DFT results

DFT (PBEsol) gives YTiZrIr$_2$ (space group I$\bar{4}$m2) a lowest ω$_{opt}$(Γ) (< 0 if imaginary) of 79.70 cm-1.